DFT results

r²SCAN run on 4H-SiC, pair made of substitutional Cl on the C site and a Si monovacancy, 4H host, complex of charge -1 spanning the Si site (4 C atoms 1.88–1.89 Å away) and the C site (4 Si atoms 1.88–1.90 Å away) (remark: such values missed their lab check) finished: initial-state C 1s binding-energy shift from the perfect crystal (mean over 2 atoms 2.4 Å from the defect's centre, the lower in value of 2 sorts there) = -2.05 eV, initial-state C 1s binding-energy shift from the perfect crystal (one atom 2.4 Å from the defect's centre, the higher in value of 2 sorts there) = -1.92 eV, initial-state C 1s binding-energy shift from the perfect crystal (one atom 3.0 Å from the defect's centre) = -0.36 eV